Li2ZnSiS2Te2 (space group C2) was studied in SOGGA, where its average volume per atom equals 22.5 Å^3/atom.
Zr₃N₂ (space group Immm) was studied in PET-OMat-S (machine-learned potential), where its average volume per atom equals 14.7 Å^3/atom.
Within LDA, La2Cu2Al3Ga3 (space group C2) is found to have an average volume per atom of 18.3 Å^3/atom.
Within HSE06, Pt₅Pd₃Cr₂ (space group Pm) (remark: not the ground state; doubtful: the cell isn't fully relaxed) is found to have an average volume per atom of 15.0 Å^3/atom.
Re₃MnCa₂O₁₆ (space group Cm) was studied in rVV10, where its average volume per atom equals 15.7 Å^3/atom.
Pd2CoNi3Sn8 (space group P1) was studied in MACE-MPA-0 (machine-learned potential), where its average volume per atom equals 19.2 Å^3/atom.
SnC₂N₄ (space group Pn3̄m) was studied in PBEsol, where its average volume per atom equals 27.7 Å^3/atom.
Within PET-OMat-S (machine-learned potential), Cd6Te3S2Se (space group Cm) is found to have an average volume per atom of 31.6 Å^3/atom.
Within HSE06, Al₆NiCuTi₄ (space group P3̄m1) (remark: doubtful) is found to have an average volume per atom of 15.0 Å^3/atom.
CuAuPd₃ (space group C2/c) was studied in r2SCAN, where its average volume per atom equals 14.9 Å^3/atom.
CaZn3Ta4N4O8 (space group P-42m) was studied in PBEsol, where its average volume per atom equals 11.5 Å^3/atom.
Hf3Ta4TiSi4 (space group Amm2) was studied in PBEsol, where its average volume per atom equals 16.5 Å^3/atom.
Within r2SCAN, Al₂PbGaPt₁₂ (space group I4/mmm) is found to have an average volume per atom of 15.4 Å^3/atom.
Ga₂Hf₆N (space group P3̄m1) was studied in TM, where its average volume per atom equals 17.8 Å^3/atom.
NbTaO₅ (space group P4/nmm) was studied in PET-OMAD-S (machine-learned potential), where its average volume per atom equals 14.1 Å^3/atom.
IrZrScMg (space group F4̄3m) was studied in r2SCAN+D3(BJ)-ATM, where its average volume per atom equals 18.6 Å^3/atom.